Crystal; Space group; Case; Theory; Remark; Result
tetragonal BaTiO₃; P4mm, tetragonal; B-for-Ti substitution; HSE06; "the perfect host is probably unstable at 0 K; this charge state isn't settled"; "distance from the B atom to its nearest neighbour, O (charge +1) 1.38 Å; displacement of the B atom from the lattice site (charge +1) 0.96 Å"
rhombohedral LaAlO₃; R3̄c, rhombohedral; B-for-Al substitution; HSE06; this charge state isn't settled; "distance from the B atom to its nearest neighbour, O (charge +4) 1.45 Å; displacement of the B atom from the lattice site (charge +4) 0.61 Å; distance from the B atom to its nearest neighbour, O (charge +2) 1.46 Å; displacement of the B atom from the lattice site (charge +2) 0.68 Å; distance from the B atom to its nearest neighbour, O (charge 0) 1.39 Å; displacement of the B atom from the lattice site (charge 0) 0.90 Å"